Computed values

[r2SCAN meta-GGA] PdAgAuAl (P4mm): absorption of a small sphere in water (400 to 700 nm) = 28 μm²/μm³, absorption of a small sphere in water (700 to 1350 nm) = 2.3 μm²/μm³
[r2SCAN+rVV10] potassium scandium neptunium selenide (K4ScNp3Se8) (R-3m): electrons per atom (filled shells, K 3p) = 6.0, band centre from the valence band top (filled shells, K 3p) = -14.49 eV, electrons per atom (filled shells, Sc 3d) = 1.5, electrons per atom (filled shells, Np 6d) = 1.9, electrons per atom (filled shells, Np 5f) = 4.2, band centre from the valence band top (filled shells, Np 5f) = -0.61 eV
[r2SCAN meta-GGA] Ti-Fe-Rh compound Ti2FeRh (P4/mmm): states at the Fermi level per eV per atom of its element (Ti 3d) = 0.65, states at the Fermi level per eV per atom of its element (Fe 3d) = 0.46, states at the Fermi level per eV per atom of its element (Rh 4d) = 0.45
[r2SCAN+U+rVV10] rubidium copper bromide (Rb3CuBr5) (I422): field gradient Vzz (Cu) = -16.4 ×10²¹ V/m², field gradient's asymmetry (Cu) = 0.04, quadrupole coupling size (Cu) = 87.3 MHz, highest NQR line (Cu) = 43.7 MHz
[r2SCAN meta-GGA] MgZrP2 (R-3m): nearest neighbours (Zr–P) = 2.66 Å, nearest neighbours (Mg–P) = 2.69 Å
[r2SCAN meta-GGA] Sc8P4S3 (C2/m): elastic constant (C11) = 216 GPa, elastic constant (C12) = 33.9 GPa, elastic constant (C13) = 35.6 GPa, elastic constant (C22) = 211 GPa, elastic constant (C23) = 37.1 GPa, elastic constant (C33) = 209 GPa
[HSE06 hybrid DFT] rubidium neodymium bismuth selenide (Rb3Nd2BiSe6) (C2/m) (remark: 4f levels left out): theoretical least direct gap = 3.38 eV
[r2SCAN meta-GGA] ScZr3O (Pm-3m): nearest neighbours (Zr–O) = 2.27 Å, nearest neighbours (Sc–Zr) = 3.22 Å
[r2SCAN+rVV10] Fr5Rb3H8 (R-3m): energy above hull = 10 meV/atom, density = 4.71 g/cm³, formation energy with spin-orbit coupling = -0.239 eV/atom
[r2SCAN+rVV10] RbCdScSe3 (P21/m): mean Bader basin volume (Rb) = 28.4 Å³, mean Bader basin volume (Cd) = 19.3 Å³, mean Bader basin volume (Sc) = 11.2 Å³, mean Bader basin volume (Se) = 36.3 Å³
[r2SCAN meta-GGA] silver rhodium fluoride (AgRhF5) (C2/c): formation energy = -1.60 eV/atom
[r2SCAN meta-GGA] iron titanium silicide (Fe2TiSi) (P4/mmm): mean Bader basin volume (Fe) = 12.2 Å³, mean Bader basin volume (Ti) = 8.4 Å³, mean Bader basin volume (Si) = 12.3 Å³
[HSE06 hybrid DFT] Cs2CaIBr3 (Immm): theoretical band gap = 5.27 eV
[r2SCAN meta-GGA] radium cerium manganese sulfide (RaCe2MnS5) (I4/mcm): energy above hull = 0.0 meV/atom, cohesive energy = 5.19 eV/atom, density = 5.41 g/cm³, formation energy with spin-orbit coupling = -2.145 eV/atom
[r2SCAN+U] AlVAsO6 (P42nm): energy above hull = 0.0 meV/atom, density = 4.98 g/cm³
[r2SCAN meta-GGA] La4As3O4 (Amm2): mean Bader basin volume (La) = 20.5 Å³, mean Bader basin volume (As) = 32.5 Å³, mean Bader basin volume (O) = 14.1 Å³
[HSE06 hybrid DFT] uranium vanadium fluoride (UVF6) (Fm-3m): sizes of the largest moments within atomic spheres (V) = 2.26 μB, sizes of the largest moments within atomic spheres (U) = 1.70 μB
[r2SCAN meta-GGA] CuPdOSe (P4/nmm): density = 7.15 g/cm³
[r2SCAN+rVV10 shifted to the HSE06 gap] Ag2AlAsSe4 (I-4): refractive index at 589 nm (across c) = 4.06, refractive index at 589 nm (along c) = 3.70
[r2SCAN meta-GGA] Mg-Ni-In compound Mg4Ni2In3 (C2/m): electrons per atom (filled shells, Ni 3d) = 9.0, band centre from the Fermi level (filled shells, Ni 3d) = -1.73 eV, electrons per atom (filled shells, In 5s) = 1.4, band centre from the Fermi level (filled shells, In 5s) = -5.90 eV, electrons per atom (filled shells, In 5p) = 3.0, band centre from the Fermi level (filled shells, In 5p) = -2.92 eV
[r2SCAN+U] Sr2CoWO6 (C2/m): theoretical least direct gap = 2.67 eV, theoretical band gap with spin-orbit coupling = 2.48 eV
[r2SCAN meta-GGA] cobalt tin boride (Co10SnB3) (Fm-3m): electrons per atom (filled shells, B 2p) = 2.8, band centre from the Fermi level (filled shells, B 2p) = -4.45 eV
[r2SCAN meta-GGA] La2CuTiSe5 (Cmc21): distance to the next valence band of its spin = 0.00 eV
[r2SCAN+U+rVV10] FeCr2O8(NO2) (C2/m): electrons per atom (filled shells, Fe 3d) = 5.6, band centre from the valence band top (filled shells, Fe 3d) = -5.65 eV, electrons per atom (filled shells, Cr 3d) = 3.9, band centre from the valence band top (filled shells, Cr 3d) = -3.76 eV, electrons per atom (filled shells, N 2p) = 2.2, band centre from the valence band top (filled shells, N 2p) = -11.42 eV